{"compound": "C2NP3Zn2", "space_group": "Cc", "method": "HSE", "mean nearest-neighbour distance of N [Å]": 1.204, "mean nearest-neighbour distance of P [Å]": 1.637}
{"compound": "In3Al2P2N2As", "space_group": "Pm", "method": "r²SCAN", "mean nearest-neighbour distance of N [Å]": 2.014, "mean nearest-neighbour distance of P [Å]": 2.373}